Task: estimate the r2SCAN+rVV10 result for C11H11NO4 (P-1).
Answer: distance to the next valence band 0.30 eV

Q: What does r2SCAN+rVV10 give for Bi4MgTe7 (P-3m1)?
A: The distance to the next valence band is 0.05 eV.

Q: What does r2SCAN+rVV10 give for Cs4Ag2BiSb (Amm2)?
A: The distance to the next valence band is 0.15 eV.

Task: estimate the r2SCAN+rVV10 result for NaTl2PaSe4 (P2/m).
Answer: distance to the next valence band 0.66 eV

Task: estimate the r2SCAN+rVV10 result for AsAuK2 (Cmcm).
Answer: distance to the next valence band 0.49 eV

Q: What does r2SCAN+rVV10 give for BrO5Rb11 (C2/m)?
A: The distance to the next valence band is 0.02 eV.

Q: What does r2SCAN+rVV10 give for C15H9Br3N2O4S (P-1)?
A: The distance to the next valence band is 0.00 eV.

Task: estimate the r2SCAN result for O10Pb2Ta3Tl (P4/mmm).
Answer: distance to the next valence band 0.13 eV

Q: What does r2SCAN+rVV10 give for C10H7F2N3O (P-1)?
A: The distance to the next valence band is 0.04 eV.

Q: What does r2SCAN+rVV10 give for ClGeSi (P-3m1)?
A: The distance to the next valence band is 0.00 eV.

Q: What does r2SCAN+rVV10 give for BiK2ScTe4 (P2/m)?
A: The distance to the next valence band is 0.00 eV.

Q: What does r2SCAN give for BaHInSi (P3m1)?
A: The distance to the next valence band is 0.00 eV.

Q: What does r2SCAN+rVV10 give for K5CuSb2 (R-3m)?
A: The distance to the next valence band is 0.00 eV.

Q: What does r2SCAN+rVV10 give for CsScTe2 (R-3m)?
A: The distance to the next valence band is 0.00 eV.

Q: What does r2SCAN give for CsPb2Rb3Zn2 (Pm)?
A: The distance to the next valence band is 0.34 eV.

Task: estimate the r2SCAN+rVV10 result for Br3NPrTb (C2/m).
Answer: distance to the next valence band 0.37 eV

Q: What does r2SCAN give for Be2F6KNa (C2/c)?
A: The distance to the next valence band is 0.00 eV.

Task: estimate the r2SCAN result for ClKO3 phase II (R3m).
Answer: distance to the next valence band 0.37 eV

Q: What does r2SCAN give for Li2Mg2NaO6Sb (C2/m)?
A: The distance to the next valence band is 0.06 eV.

Q: What does r2SCAN give for BMgO4Y (Pnma)?
A: The distance to the next valence band is 0.09 eV.

Q: What does r2SCAN give for BaYF6 (P-1)?
A: The distance to the next valence band is 0.00 eV.

Q: What does r2SCAN give for witherite (BaCO3)?
A: The distance to the next valence band is 0.00 eV.

Q: What does r2SCAN+rVV10 give for C4H4ON2S (P-1)?
A: The distance to the next valence band is 0.00 eV.

Q: What does r2SCAN give for Na3S8Sc3Te (R-3m)?
A: The distance to the next valence band is 0.86 eV.